formula; space group; system; theory; remark; result
InSc2N3; #71; Ge-for-N substitution (Ge(N)) (site 1 of 2), on 1 of 15 sublattice sites; PBE0+D3(BJ); -; "calculated E_gap (HOMO-LUMO) 1.158 eV; total spin moment per cell 1 μB; highest spin moment of any atom 0.235 μB"
Hf2Zr2Si4Se3S; Cm; As substituting for Si, 1 in 16; DFT-PBE; -; "calculated E_gap (HOMO-LUMO) 0.000 eV; calculated widest band gap in the vicinity of the Fermi level 0.204 eV"
Nb3TaSb4; #8; Mo-for-Nb substitution (Mo(Nb)) (site 2 of 4), on 1 of 12 sublattice sites; DFT-r2SCAN; -; calculated E_gap (HOMO-LUMO) 0.000 eV
MgSiO3; #12; Cu-for-Mg substitution (Cu(Mg)), on 1 of 6 sublattice sites; HSEsol; -; "calculated E_gap (HOMO-LUMO) 3.934 eV; total spin moment per cell 1 μB; highest spin moment of any atom 0.709 μB"
loellingite FeAs2; -; neutral Fe monovacancy (V(Fe)), supercell of 24 atoms; DFT-PBEsol; -; calculated E_gap (HOMO-LUMO) 0.033 eV
ScAl3C3; P63/mmc; neutral O interstitial, 42-atom cell; DFT-PBE; -; calculated E_gap (HOMO-LUMO) 0.000 eV
CdO; F-43m; Al substituting for Cd, 1 in 16; DFT-r2SCAN; -; calculated E_gap (HOMO-LUMO) 0.000 eV
pyrite-type OsS2; #205; Ta-for-Os substitution (Ta(Os)), dopant: Ta, 12.5%; DFT-PBE; -; calculated E_gap (HOMO-LUMO) 0.000 eV
Ge3Si5; #25; Ga-for-Ge substitution (Ga(Ge)) (site 1 of 3), on 1 of 12 sublattice sites; GFN1-xTB (tight binding); -; calculated E_gap (HOMO-LUMO) 0.000 eV
Ge4SSe3; #6; neutral Ge-on-S antisite (Ge(S)), supercell of 32 atoms; HSE06@PBE; -; calculated E_gap (HOMO-LUMO) 0.656 eV
Sn3Si7; Cm; neutral Sn vacancy (site 3 of 3), 30-atom cell; DFT-r2SCAN; -; calculated E_gap (HOMO-LUMO) 0.000 eV
Si8Ge7S; #160; long dopant–dopant distance; DFT (LDA); -; calculated E_gap (HOMO-LUMO) 0.000 eV
Al2SeS; #187; neutral Al monovacancy (V(Al)) (next to 1 Al and 3 S), (0001) biaxial strain ε = +1.5% (indexed on the ordered crystal's axes), 32 atoms per cell; HSEsol; -; "calculated E_gap (HOMO-LUMO) 0.142 eV; highest spin moment of any atom 0.068 μB"
Sb6SeTe8; #1; -; HSE06@PBE; doubtful: the step to a band edge, which was taken from another method's bands, may not hold here; calculated E_gap (HOMO-LUMO) 0.078 eV
Bi4S3Te3; Cm; neutral Bi-on-S antisite (site 3 of 3), 30-atom cell; DFT (LDA); -; calculated E_gap (HOMO-LUMO) 0.000 eV
Bi5Sb3; #160; Sn-for-Bi substitution (Sn(Bi)) (next to 3 Sb), dopant: Sn, 20%; RPBE; -; calculated E_gap (HOMO-LUMO) 0.000 eV
Ge5Si; #8; neutral interstitial Li (Li(i)), in-plane biaxial strain of +1.5%, (11-20) orientation (pseudocubic {110}), 24-atom simulation cell; DFT-PBEsol; -; calculated E_gap (HOMO-LUMO) 0.000 eV
ZnMg4HgS4Se2; #8; Bi-for-S substitution (Bi(S)) (site 1 of 4), on 1 of 8 sublattice sites; HSEsol; -; "calculated E_gap (HOMO-LUMO) 0.713 eV; total spin moment per cell 1 μB; highest spin moment of any atom 0.487 μB"
SnGe3; Pmn21; P substituting for Ge (site 3 of 6), 8.33% P; r2SCAN+rVV10; -; calculated E_gap (HOMO-LUMO) 0.000 eV
SnGe4; #8; P-for-Sn substitution (P(Sn)) (site 1 of 2), on 1 of 6 sublattice sites; vdW-DF-cx; -; calculated E_gap (HOMO-LUMO) 0.000 eV
AlSb; -; neutral Sb monovacancy (V(Sb)), supercell of 54 atoms; DFT-PBEsol; doubtful: the moment doesn't fit the electron count, so bands are partly filled on this k-mesh; calculated E_gap (HOMO-LUMO) 0.000 eV
GeSi11; Cm; neutral Si vacancy (site 3 of 11), 36-atom cell; DFT-PBEsol; -; calculated E_gap (HOMO-LUMO) 0.000 eV
SnSi2C3; P3m1; neutral Si vacancy (site 2 of 2), 24-atom cell; MS2; -; calculated E_gap (HOMO-LUMO) 0.456 eV
SnSi2Ge3; #119; C-for-Ge substitution (C(Ge)) (next to 4 Si), dopant: C, 16.7%; DFT (LDA); -; calculated E_gap (HOMO-LUMO) 0.000 eV